Relaxed structures from a DFT study of interstitial H near the interface of SiO2 on relaxed Si0.25Ge0.75(001)

They can include metastable forms and reference structures, such as a clean host or a free molecule. Learned potentials proposed many of the starting structures, and made any amorphous part.

A periodic cell (Ge70H5O72Si66, charge -1), relaxed in r2SCAN:
213
Lattice="11.2212 0 0 0 11.2212 0 0.0683 0.5976 30.4881" pbc="T T T"
O 10.579 5.586 0.14
O 11.148 0.323 0.338
Ge 6.672 1.18 0.501
Ge 1.677 7.428 0.474
O 5.386 9.304 0.461
O 3.584 11.119 0.452
Si 4.797 4.81 0.724
Si 6.681 6.376 0.724
Si 0.983 1.492 0.786
Si 10.081 10.373 0.759
Si 9.642 4.501 0.901
Si 5.889 8.37 1.714
Si 2.763 0.381 1.816
Ge 5.675 2.935 1.943
Ge 2.909 5.82 1.867
Ge 0.093 8.653 1.931
Ge 8.354 0.179 2.003
Ge 11.063 3.035 2.098
Ge 8.308 5.751 2.331
Ge 4.173 1.603 3.334
Ge 1.462 4.408 3.329
Ge 4.301 7.265 3.284
Ge 7.058 9.823 3.314
Ge 1.572 10.028 3.303
Ge 9.866 7.28 3.411
Ge 9.716 1.59 3.501
Ge 7.015 4.194 3.6
Ge 0.038 0.138 4.745
Si 2.912 8.626 4.738
Ge 5.594 11.306 4.688
Si 2.831 3.01 4.76
Ge 5.57 5.749 4.797
Ge 0.033 5.789 4.772
Si 8.483 8.616 4.823
Si 8.447 2.935 4.984
Ge 1.438 1.598 6.136
Ge 1.475 7.225 6.124
Ge 7.067 7.173 6.146
Ge 7.002 1.488 6.191
Si 4.178 4.366 6.18
Si 9.865 4.382 6.201
Si 4.231 9.974 6.154
Si 9.859 9.983 6.174
Ge 2.85 0.159 7.548
Ge 5.634 8.597 7.544
Ge 0.033 2.987 7.575
Ge 5.594 2.962 7.558
Ge 2.822 5.776 7.569
Ge 8.464 5.766 7.581
Ge 0.032 8.597 7.564
Ge 8.465 11.347 7.587
Ge 4.207 1.58 9.019
Ge 9.843 1.579 9.001
Ge 7.054 4.336 8.991
Ge 1.441 4.364 9.014
Ge 4.226 7.199 8.984
Ge 9.835 7.198 9.012
Ge 1.457 9.976 9.006
Ge 7.053 9.955 9.007
Si 2.848 2.998 10.41
Si 8.472 2.973 10.393
Ge 11.218 5.742 10.416
Ge 5.615 5.757 10.386
Si 2.858 8.587 10.401
Si 8.436 8.591 10.402
Ge 0.027 11.379 10.424
Ge 5.639 11.379 10.417
Ge 1.464 1.615 11.811
Ge 7.087 1.603 11.803
Si 9.822 4.331 11.793
Si 4.218 4.371 11.778
Ge 1.453 7.159 11.773
Ge 7.032 7.186 11.783
Si 4.238 9.963 11.771
Si 9.809 9.964 11.752
Ge 11.178 8.545 13.104
Ge 11.243 3.012 13.236
Ge 5.662 3.061 13.176
Ge 2.833 5.719 13.219
Ge 8.427 5.73 13.16
Ge 5.589 8.575 13.207
Ge 2.905 11.388 13.166
Ge 8.489 11.369 13.2
Ge 1.386 9.961 14.435
Ge 4.343 1.611 14.588
Ge 9.833 7.093 14.579
Ge 7.088 9.925 14.598
Ge 9.841 1.605 14.659
Ge 1.453 4.349 14.746
Ge 7.005 4.471 14.702
Ge 4.145 7.186 14.66
Si 2.662 8.6 15.932
Si 8.434 3.036 16.01
Si 8.5 8.527 15.96
Ge 0.079 11.343 15.977
Ge 5.764 11.382 16.011
Si 2.891 2.873 16.058
Ge 11.251 5.828 16.159
Ge 5.577 5.924 16.173
Ge 3.781 10.373 17.035
Si 2.047 0.857 17.133
Si 10.296 9.512 17.143
Si 0.84 7.848 17.292
Si 7.221 1.565 17.366
Si 4.274 4.295 17.402
Ge 9.923 4.216 17.513
Si 7.063 7.395 17.488
H 10.954 3.168 17.961
O 8.453 0.911 18.256
O 7.767 6.27 18.415
O 3.298 5.102 18.489
O 6.481 8.534 18.519
H 3.987 10.018 18.502
Si 5.553 2.672 18.59
O 9.85 9.926 18.669
O 1.872 0.787 18.785
O 1.054 7.737 18.929
O 4.369 1.617 19.026
Si 8.928 5.523 19.261
Si 8.991 11.098 19.399
Si 2.909 1.597 19.738
O 0.94 5.274 19.717
O 2.245 3.054 19.779
Si 2.41 4.636 19.773
O 9.989 6.64 19.766
O 6.242 3.207 19.951
Si 0.361 6.759 20.035
Si 6.613 9.201 20.009
O 7.631 10.454 20.004
O 9.957 0.64 20.456
O 8.22 4.814 20.537
O 5.139 9.709 20.494
Si 6.755 4.302 21.013
O 5.679 5.506 21.024
O 7.109 8.119 21.104
O 3.119 1.03 21.212
O 3.11 5.034 21.158
O 3.925 7.49 21.226
O 0.711 7.223 21.519
Si 4.288 5.985 21.691
Si 4.33 8.983 21.718
Si 10.489 11.429 21.961
O 3.015 9.818 22.131
O 9.987 9.924 22.073
O 0.887 11.482 22.237
O 6.853 3.549 22.423
Si 2.49 11.336 22.386
H 9.344 7.651 22.561
Si 6.895 8.175 22.733
O 5.377 8.79 22.945
O 9.816 1.268 22.976
Si 0.568 7.039 23.134
O 4.333 5.808 23.295
O 6.932 6.637 23.257
Si 9.599 8.933 23.345
O 11.032 5.625 23.425
O 7.898 9.099 23.537
O 2.06 6.938 23.747
O 3.128 0.611 23.799
O 11.087 8.261 23.866
Si 6.573 3.115 23.952
O 5.208 2.257 24.087
Si 9.354 1.977 24.345
O 9.958 3.467 24.335
O 7.746 2.126 24.431
Si 3.305 6.26 24.465
Si 10.177 5.021 24.643
O 9.731 10.044 24.617
Si 7.201 5.985 24.707
O 6.529 4.501 24.811
Si 4.108 1.352 24.857
O 8.791 5.814 24.895
O 2.886 4.95 25.306
O 4.004 7.327 25.456
O 9.852 1.179 25.662
O 3.202 2.372 25.722
O 6.595 6.998 25.837
Si 10.247 10.828 25.853
O 4.798 11.547 25.928
O 11.011 5.149 26.025
O 0.65 10.768 26.063
Si 3.242 3.829 26.394
Si 5.217 7.571 26.49
O 5.21 9.134 26.931
O 4.665 4.128 27.104
O 9.611 10.226 27.246
Si 4.519 10.581 27.21
O 2.915 10.462 27.378
Si 1.415 11.027 27.454
O 2.173 3.844 27.587
Si 10.744 5.083 27.599
O 1.304 1.374 27.809
O 4.986 6.677 27.831
O 9.24 5.594 27.957
O 10.94 3.567 28.182
Si 5.236 5.126 28.229
O 0.589 6.094 28.304
Si 1.176 2.865 28.371
O 6.806 4.745 28.358
Si 10.297 9.75 28.616
O 0.64 10.213 28.63
O 5.05 11.181 28.651
O 10.328 8.159 28.892
Si 8.078 5.434 29.06
Si 0.172 7.092 29.509
O 4.523 4.916 29.672
O 7.539 6.833 29.738
H 7.427 2.343 29.754
O 1.589 2.844 29.935
O 9.496 10.429 29.854
O 8.678 4.486 30.256
Si 5.104 11.343 30.279
H 2.757 9.05 30.452

A periodic cell (Ge70H5O72Si66, charge -1), relaxed in r2SCAN:
213
Lattice="11.2212 0 0 0 11.2212 0 0.0683 0.5976 30.4881" pbc="T T T"
O 10.57 5.616 0.106
O 11.171 0.378 0.365
Ge 1.661 7.458 0.446
O 3.6 11.166 0.442
Ge 6.698 1.191 0.502
O 5.374 9.327 0.484
Si 4.799 4.836 0.706
Si 6.688 6.396 0.717
Si 0.992 1.554 0.837
Si 10.123 10.417 0.814
Si 9.653 4.534 0.893
Si 5.899 8.388 1.718
Si 2.783 0.413 1.814
Ge 2.902 5.848 1.843
Ge 5.688 2.958 1.924
Ge 8.373 0.212 2.029
Ge 0.126 8.683 1.952
Ge 11.051 3.075 2.14
Ge 8.319 5.782 2.326
Ge 4.193 1.63 3.33
Ge 1.472 4.443 3.333
Ge 4.302 7.279 3.275
Ge 7.07 9.845 3.317
Ge 1.603 10.055 3.312
Ge 9.879 7.308 3.41
Ge 9.711 1.623 3.532
Ge 7.025 4.217 3.587
Ge 5.602 0.104 4.685
Ge 0.048 0.158 4.744
Si 2.928 8.645 4.741
Si 2.84 3.031 4.753
Ge 0.039 5.815 4.774
Ge 5.572 5.764 4.785
Si 8.491 8.634 4.823
Si 8.439 2.965 4.999
Ge 1.447 1.617 6.13
Ge 1.482 7.248 6.123
Ge 7.07 7.187 6.136
Ge 7.001 1.506 6.194
Si 4.184 4.382 6.175
Si 9.87 4.405 6.203
Si 4.243 9.991 6.154
Si 9.866 10.001 6.171
Ge 2.853 0.173 7.542
Ge 5.641 8.608 7.539
Ge 0.035 3 7.568
Ge 5.591 2.974 7.557
Ge 2.824 5.789 7.562
Ge 8.463 5.783 7.577
Ge 0.034 8.612 7.561
Ge 8.469 11.36 7.582
Ge 4.207 1.59 9.014
Ge 9.847 1.589 8.992
Ge 7.055 4.346 8.983
Ge 1.443 4.374 9.006
Ge 4.229 7.209 8.974
Ge 9.835 7.211 9.005
Ge 1.459 9.988 8.999
Ge 7.058 9.964 9
Si 2.843 3.003 10.402
Si 8.471 2.978 10.382
Ge 11.214 5.748 10.404
Ge 5.61 5.76 10.376
Si 2.859 8.594 10.39
Si 8.436 8.597 10.396
Ge 0.025 11.384 10.414
Ge 5.638 11.383 10.405
Si 9.808 9.968 11.742
Ge 1.461 1.617 11.8
Ge 7.084 1.605 11.788
Si 9.82 4.333 11.78
Si 4.212 4.374 11.769
Ge 1.452 7.162 11.756
Ge 7.029 7.185 11.769
Si 4.237 9.967 11.758
Ge 8.418 5.723 13.145
Ge 11.179 8.544 13.088
Ge 11.237 3.01 13.222
Ge 5.653 3.056 13.16
Ge 2.821 5.717 13.206
Ge 5.583 8.572 13.189
Ge 2.901 11.387 13.153
Ge 8.483 11.37 13.184
Ge 1.386 9.955 14.422
Ge 4.334 1.608 14.576
Ge 9.837 1.601 14.641
Ge 9.834 7.084 14.551
Ge 4.136 7.184 14.638
Ge 7.082 9.921 14.575
Ge 1.444 4.342 14.734
Ge 6.995 4.457 14.685
Si 8.503 8.521 15.923
Si 2.655 8.588 15.922
Si 2.881 2.868 16.05
Si 8.419 3.015 15.993
Ge 0.075 11.339 15.958
Ge 5.749 11.365 15.99
Ge 11.229 5.81 16.144
Ge 5.559 5.911 16.144
Ge 3.767 10.364 17.025
Si 2.036 0.851 17.124
Si 10.301 9.498 17.109
Si 7.205 1.538 17.339
Si 0.827 7.825 17.268
Si 4.266 4.288 17.395
Si 7.053 7.384 17.422
Ge 9.888 4.201 17.503
H 10.911 3.152 17.966
O 8.409 0.86 18.254
O 7.74 6.275 18.383
O 6.473 8.55 18.433
O 3.299 5.074 18.508
H 3.975 10.013 18.493
Si 5.547 2.653 18.556
O 9.873 9.906 18.644
O 1.858 0.782 18.78
O 1.014 7.7 18.914
O 4.356 1.597 18.971
Si 8.866 5.502 19.246
Si 9.001 11.063 19.375
O 0.885 5.213 19.633
Si 2.92 1.57 19.723
O 2.263 3.027 19.822
Si 2.371 4.611 19.762
O 9.94 6.603 19.78
O 6.229 3.154 19.933
Si 6.634 9.14 19.944
Si 0.322 6.694 19.987
O 7.691 10.357 20.031
O 9.972 0.63 20.414
O 8.131 4.831 20.529
O 5.191 9.674 20.481
Si 6.698 4.243 21.021
O 7.103 7.952 20.956
O 5.554 5.39 21.051
O 3.182 0.983 21.183
O 2.965 5.089 21.172
O 3.935 7.487 21.223
O 0.68 7.118 21.49
Si 4.197 5.964 21.706
Si 4.394 8.962 21.716
Si 10.539 11.471 21.913
O 10.029 9.94 22.044
O 3.116 9.814 22.19
O 0.938 11.432 22.155
O 6.849 3.465 22.407
Si 2.539 11.329 22.379
Si 6.917 7.932 22.577
O 9.897 1.286 22.948
O 5.51 8.713 22.89
O 6.899 6.422 23.142
Si 0.471 6.906 23.085
O 4.197 5.857 23.314
O 8.128 8.646 23.294
O 11.007 5.478 23.397
Si 9.629 9.185 23.419
O 10.708 8.025 23.657
O 3.096 0.643 23.798
O 1.9 7.009 23.826
Si 6.608 2.997 23.939
O 5.208 2.2 24.078
Si 9.387 1.851 24.402
O 7.754 1.963 24.368
O 9.863 3.401 24.396
Si 3.189 6.324 24.5
O 9.565 10.253 24.57
Si 10.136 4.938 24.657
Si 7.18 5.886 24.656
O 6.573 4.386 24.806
O 8.775 5.803 24.846
Si 4.073 1.371 24.875
O 2.805 5.017 25.351
O 3.926 7.4 25.448
O 9.911 1.086 25.681
O 3.187 2.443 25.695
O 6.517 6.968 25.684
O 10.991 5.129 26.013
Si 10.368 10.631 25.967
O 4.729 11.564 25.956
H 10.83 9.164 26.124
O 0.771 11.109 26.108
Si 3.231 3.88 26.406
Si 5.199 7.593 26.431
O 5.241 9.154 26.877
O 4.682 4.183 27.056
Si 4.517 10.575 27.236
O 9.5 10.516 27.413
O 2.934 10.413 27.484
Si 1.468 11.103 27.537
O 2.226 3.898 27.648
Si 10.757 5.083 27.597
O 5.024 6.707 27.781
O 9.244 5.575 27.953
O 1.534 1.41 28.065
O 10.995 3.579 28.193
Si 5.253 5.158 28.202
O 6.814 4.753 28.348
O 0.572 6.142 28.273
Si 1.246 2.925 28.465
Si 10.258 9.83 28.641
O 0.615 10.262 28.644
O 5.1 11.178 28.657
O 10.292 8.217 28.875
Si 8.086 5.435 29.061
Si 0.136 7.148 29.469
O 4.532 4.968 29.644
O 7.542 6.837 29.73
H 7.46 2.348 29.757
O 1.58 3.02 30.048
O 9.508 10.414 29.968
O 8.681 4.497 30.267
Si 5.121 11.363 30.282
H 2.756 9.077 30.445

A periodic cell (Ge70H5O72Si66, net moment 1 μB), relaxed in r2SCAN:
213
Lattice="11.2212 0 0 0 11.2212 0 0.0683 0.5976 30.4881" pbc="T T T"
O 10.7 5.65 -0.003
O 11.15 0.344 0.322
O 5.401 9.325 0.445
O 3.591 11.152 0.424
Ge 6.685 1.194 0.483
Si 4.804 4.827 0.713
Si 6.691 6.394 0.682
Si 0.987 1.507 0.808
Si 9.743 4.595 0.813
Si 10.067 10.421 0.779
Ge 2.114 7.872 1.121
Si 5.901 8.386 1.698
Si 2.776 0.386 1.808
Ge 5.689 2.949 1.914
Ge 2.978 5.781 1.948
Ge 8.349 0.222 2.016
Ge 0.018 8.708 1.981
Ge 11.078 3.089 2.079
Ge 8.357 5.782 2.26
Ge 4.188 1.618 3.318
Ge 4.363 7.275 3.319
Ge 7.068 9.837 3.307
Ge 1.588 10.052 3.309
Ge 1.47 4.411 3.363
Ge 9.854 7.285 3.442
Ge 9.728 1.642 3.492
Ge 7.066 4.216 3.548
Ge 5.603 0.1 4.677
Ge 0.049 0.192 4.742
Si 2.932 8.638 4.727
Si 2.857 3.017 4.767
Ge 0.047 5.807 4.787
Ge 5.648 5.753 4.802
Si 8.486 8.642 4.835
Si 8.458 2.964 4.971
Ge 1.452 1.623 6.145
Ge 1.496 7.248 6.121
Si 4.24 9.989 6.146
Ge 7.014 1.508 6.172
Si 4.218 4.38 6.164
Si 9.874 4.398 6.204
Ge 7.098 7.188 6.166
Si 9.874 10.018 6.161
Ge 2.859 0.171 7.542
Ge 5.608 2.969 7.549
Ge 2.846 5.786 7.549
Ge 0.042 8.621 7.548
Ge 5.643 8.61 7.536
Ge 0.045 3.007 7.575
Ge 8.487 5.783 7.592
Ge 8.473 11.365 7.573
Ge 4.22 1.59 9.007
Ge 9.853 1.589 8.987
Ge 7.065 4.345 8.98
Ge 1.459 4.383 9
Ge 4.236 7.21 8.971
Ge 9.858 7.217 9.006
Ge 1.466 9.987 8.996
Ge 7.063 9.97 8.992
Si 2.856 3.007 10.392
Si 8.479 2.978 10.377
Ge 5.619 5.761 10.369
Ge 11.234 5.756 10.403
Si 2.864 8.594 10.386
Si 8.445 8.602 10.385
Ge 0.032 11.385 10.408
Ge 5.646 11.385 10.401
Si 9.814 9.972 11.736
Ge 1.47 1.621 11.788
Ge 7.091 1.608 11.784
Si 9.831 4.336 11.767
Si 4.221 4.377 11.763
Ge 1.463 7.168 11.76
Ge 7.039 7.19 11.757
Si 4.244 9.97 11.75
Ge 8.426 5.726 13.129
Ge 11.184 8.55 13.085
Ge 2.907 11.392 13.142
Ge 11.245 3.013 13.21
Ge 5.661 3.06 13.154
Ge 2.832 5.721 13.203
Ge 5.59 8.574 13.177
Ge 8.489 11.373 13.18
Ge 1.392 9.965 14.413
Ge 9.836 7.083 14.54
Ge 4.338 1.613 14.567
Ge 9.845 1.608 14.632
Ge 4.146 7.191 14.63
Ge 7.085 9.921 14.564
Ge 1.448 4.344 14.722
Ge 7.003 4.468 14.673
Si 8.498 8.515 15.91
Si 2.665 8.597 15.909
Si 2.881 2.871 16.039
Si 8.427 3.028 15.981
Ge 0.079 11.347 15.951
Ge 5.751 11.366 15.979
Ge 11.238 5.814 16.131
Ge 5.566 5.918 16.138
Ge 3.769 10.371 17.023
Si 2.038 0.859 17.121
Si 10.301 9.492 17.076
Si 0.836 7.833 17.244
Si 7.206 1.547 17.315
Si 4.264 4.296 17.377
Si 7.056 7.385 17.427
Ge 9.897 4.21 17.494
H 10.915 3.164 17.974
O 8.421 0.88 18.235
O 7.738 6.279 18.399
Si 5.55 2.665 18.534
O 3.301 5.085 18.498
O 6.479 8.544 18.457
H 3.975 10.018 18.492
O 9.847 9.882 18.615
O 1.863 0.803 18.782
O 1.02 7.723 18.898
O 4.369 1.615 18.997
Si 8.882 5.511 19.24
Si 8.994 11.054 19.328
Si 2.921 1.595 19.72
O 0.893 5.24 19.651
O 2.265 3.051 19.835
Si 2.379 4.634 19.754
O 9.944 6.623 19.781
O 6.253 3.186 19.899
Si 6.639 9.165 19.949
Si 0.326 6.725 19.97
O 7.684 10.392 20.02
O 9.992 0.566 20.392
O 8.157 4.847 20.542
O 5.194 9.694 20.491
Si 6.705 4.274 20.984
O 5.574 5.432 21.021
O 7.143 8.027 21.007
O 3.157 1.008 21.192
O 2.98 5.121 21.162
O 3.96 7.513 21.276
O 0.675 7.182 21.476
Si 4.22 5.976 21.702
Si 4.405 8.997 21.734
Si 10.536 11.406 21.876
O 10.048 9.884 22.103
O 3.109 9.831 22.194
O 0.915 11.435 22.179
O 6.8 3.502 22.387
Si 2.526 11.341 22.372
Si 6.923 8.006 22.616
O 9.793 1.156 22.921
O 5.523 8.799 22.921
O 6.865 6.485 23.149
Si 0.51 6.912 23.058
O 4.22 5.817 23.312
O 11.048 5.48 23.35
O 8.134 8.684 23.402
Si 9.664 9.139 23.477
O 10.741 7.985 23.729
O 3.053 0.643 23.812
O 1.936 7.01 23.799
Si 6.521 3.047 23.905
O 9.653 3.467 23.997
O 5.114 2.278 24.065
Si 9.24 1.939 24.21
O 7.628 1.94 24.321
Si 10.066 4.92 24.502
Si 3.203 6.292 24.482
Si 7.169 5.923 24.644
O 9.714 10.123 24.724
O 6.58 4.413 24.802
O 8.778 5.862 24.772
Si 4.034 1.385 24.871
O 2.76 4.993 25.321
O 3.932 7.356 25.451
O 9.837 1.312 25.585
O 3.13 2.414 25.72
O 6.534 6.981 25.709
O 10.836 4.766 25.902
Si 10.243 11.003 25.932
O 4.742 11.578 25.924
O 0.632 10.862 26.078
Si 3.152 3.869 26.402
Si 5.194 7.579 26.44
O 5.221 9.151 26.855
O 4.582 4.189 27.086
Si 4.506 10.578 27.195
O 9.573 10.432 27.296
O 2.899 10.412 27.355
Si 10.577 4.902 27.478
Si 1.426 11.028 27.487
O 2.091 3.867 27.595
O 9.08 5.442 27.811
O 5.018 6.702 27.791
O 1.357 1.364 27.868
O 0.374 6.042 27.999
O 10.871 3.468 28.201
Si 5.167 5.148 28.241
Si 1.149 2.859 28.41
O 6.704 4.678 28.441
Si 10.256 9.791 28.618
O 0.613 10.194 28.614
O 5.038 11.172 28.628
O 10.214 8.18 28.718
Si 8.02 5.39 29.034
Si 0.092 7.076 29.202
H 1.369 7.705 29.506
H 7.465 2.342 29.741
O 4.412 5.003 29.664
O 7.529 6.822 29.674
O 9.489 10.413 29.892
O 1.581 2.882 29.959
O 8.754 4.53 30.214
H 2.759 9.068 30.317
Si 5.111 11.36 30.264

A periodic cell (Ge70H5O72Si66, charge +1), relaxed in r2SCAN:
213
Lattice="11.2212 0 0 0 11.2212 0 0.0683 0.5976 30.4881" pbc="T T T"
O 10.689 5.66 0.091
H 2.738 8.562 0.186
O 11.151 0.333 0.323
O 5.383 9.324 0.438
O 3.585 11.146 0.411
Ge 6.679 1.197 0.471
Si 4.819 4.827 0.69
Si 6.693 6.404 0.68
Si 0.982 1.509 0.789
Si 10.061 10.428 0.788
Si 9.707 4.565 0.858
Ge 1.803 7.578 0.906
Si 5.903 8.395 1.688
Si 2.776 0.401 1.789
Ge 5.678 2.946 1.911
Ge 8.334 0.22 2.016
Ge 2.97 5.74 1.963
Ge 11.207 8.713 2.038
Ge 11.068 3.063 2.085
Ge 8.325 5.771 2.279
Ge 4.181 1.614 3.315
Ge 4.345 7.303 3.3
Ge 7.055 9.836 3.308
Ge 1.604 10.067 3.316
Ge 1.445 4.388 3.377
Ge 9.715 1.625 3.495
Ge 9.826 7.26 3.466
Ge 7.033 4.207 3.555
Ge 5.593 0.098 4.679
Ge 0.033 0.165 4.742
Si 2.919 8.638 4.744
Si 2.842 2.998 4.768
Ge 5.597 5.748 4.791
Ge 0.033 5.794 4.8
Si 8.46 8.633 4.838
Si 8.441 2.956 4.974
Ge 1.443 1.601 6.143
Ge 1.481 7.239 6.127
Ge 7.001 1.501 6.178
Si 4.186 4.372 6.167
Si 9.856 4.385 6.208
Ge 7.061 7.183 6.158
Si 4.235 9.989 6.152
Si 9.858 9.995 6.165
Ge 2.848 0.161 7.549
Ge 5.594 2.968 7.548
Ge 5.626 8.605 7.543
Ge 0.029 2.989 7.572
Ge 2.828 5.78 7.557
Ge 8.459 5.773 7.583
Ge 0.029 8.61 7.556
Ge 8.464 11.359 7.573
Ge 4.207 1.587 9.006
Ge 9.841 1.579 8.991
Ge 7.049 4.339 8.983
Ge 1.442 4.369 8.998
Ge 4.222 7.203 8.976
Ge 9.835 7.207 9.001
Ge 1.453 9.98 9
Ge 7.054 9.963 8.992
Si 2.843 3.001 10.392
Si 8.467 2.972 10.376
Ge 11.215 5.745 10.396
Ge 5.608 5.757 10.372
Si 2.852 8.588 10.387
Si 8.433 8.596 10.385
Ge 5.638 11.383 10.398
Ge 11.243 11.38 10.412
Si 4.234 9.966 11.747
Si 9.804 9.965 11.735
Ge 1.461 1.617 11.789
Ge 7.081 1.604 11.784
Si 9.818 4.33 11.768
Si 4.21 4.371 11.761
Ge 1.449 7.16 11.753
Ge 7.029 7.186 11.758
Ge 8.418 5.724 13.129
Ge 11.175 8.544 13.081
Ge 2.902 11.39 13.14
Ge 11.237 3.01 13.208
Ge 5.652 3.057 13.153
Ge 2.821 5.716 13.197
Ge 5.582 8.573 13.175
Ge 8.481 11.369 13.177
Ge 1.386 9.962 14.405
Ge 9.829 7.082 14.538
Ge 4.333 1.609 14.567
Ge 9.837 1.605 14.627
Ge 4.138 7.187 14.624
Ge 7.078 9.92 14.563
Ge 1.443 4.341 14.719
Ge 6.995 4.465 14.672
Si 8.496 8.518 15.908
Si 2.661 8.598 15.899
Ge 0.076 11.346 15.942
Si 2.878 2.871 16.036
Si 8.424 3.027 15.975
Ge 5.748 11.365 15.979
Ge 11.234 5.814 16.124
Ge 5.56 5.919 16.132
Ge 3.765 10.37 17.017
Si 2.035 0.858 17.114
Si 10.3 9.498 17.076
Si 0.833 7.834 17.233
Si 7.208 1.549 17.314
Si 4.262 4.297 17.375
Si 7.054 7.386 17.419
Ge 9.898 4.209 17.485
H 10.918 3.162 17.957
O 8.425 0.887 18.233
O 7.737 6.277 18.384
O 6.481 8.548 18.446
Si 5.55 2.665 18.532
O 3.298 5.085 18.492
H 3.971 10.013 18.485
O 9.862 9.9 18.615
O 1.857 0.804 18.773
O 1.025 7.721 18.881
O 4.363 1.614 18.976
Si 8.884 5.514 19.227
Si 8.999 11.066 19.331
O 0.892 5.24 19.647
Si 2.92 1.594 19.709
O 2.264 3.05 19.83
Si 2.378 4.633 19.75
O 9.946 6.627 19.766
O 6.249 3.173 19.903
Si 6.643 9.168 19.938
Si 0.328 6.728 19.956
O 7.689 10.393 20.013
O 9.984 0.587 20.402
O 8.161 4.843 20.524
O 5.199 9.696 20.48
Si 6.712 4.27 20.975
O 5.58 5.425 21.014
O 7.148 8.024 20.992
O 3.166 1.004 21.177
O 2.982 5.121 21.157
O 3.967 7.511 21.262
O 0.68 7.199 21.458
Si 4.226 5.975 21.688
Si 4.411 8.995 21.722
Si 10.543 11.429 21.882
O 10.041 9.912 22.111
O 3.114 9.827 22.186
O 0.925 11.437 22.17
O 6.831 3.506 22.383
Si 2.535 11.338 22.358
Si 6.928 8.002 22.599
O 9.834 1.189 22.945
O 5.529 8.794 22.909
Si 0.515 6.925 23.037
O 6.874 6.481 23.136
O 11.034 5.498 23.321
O 4.229 5.822 23.302
O 8.141 8.672 23.389
Si 9.664 9.143 23.469
O 10.756 8.002 23.718
O 3.065 0.643 23.798
O 1.937 7.005 23.788
Si 6.544 3.05 23.898
O 5.147 2.262 24.051
O 9.744 3.468 24.124
Si 9.279 1.948 24.247
O 7.667 1.969 24.331
Si 10.098 4.965 24.52
Si 3.213 6.3 24.466
Si 7.171 5.924 24.631
O 9.697 10.107 24.735
Si 4.052 1.382 24.848
O 6.578 4.417 24.795
O 8.778 5.86 24.782
O 2.786 5.006 25.324
O 3.935 7.374 25.434
O 9.848 1.286 25.619
O 3.154 2.418 25.699
O 6.538 6.982 25.699
O 10.915 4.955 25.912
Si 10.246 10.975 25.936
O 4.746 11.577 25.915
O 0.635 10.82 26.087
Si 3.187 3.869 26.383
Si 5.199 7.586 26.419
O 5.233 9.153 26.852
O 4.618 4.178 27.072
Si 4.517 10.58 27.182
O 9.583 10.4 27.308
O 2.912 10.408 27.366
Si 10.646 4.963 27.484
Si 1.438 11.019 27.482
O 2.131 3.86 27.587
O 5.017 6.707 27.774
O 1.353 1.359 27.851
O 9.165 5.529 27.856
O 10.897 3.494 28.143
O 0.468 6.051 28.116
Si 5.201 5.155 28.208
Si 1.164 2.86 28.378
O 6.753 4.716 28.393
Si 10.276 9.804 28.633
O 0.636 10.191 28.634
O 5.048 11.176 28.619
O 10.253 8.187 28.776
Si 8.051 5.421 29.027
Si 11.266 7.052 29.285
O 4.457 4.994 29.642
H 7.461 2.352 29.734
O 7.55 6.841 29.685
H 1.362 7.713 29.678
O 1.559 2.886 29.938
O 9.493 10.407 29.905
O 8.759 4.535 30.207
Si 5.109 11.362 30.249
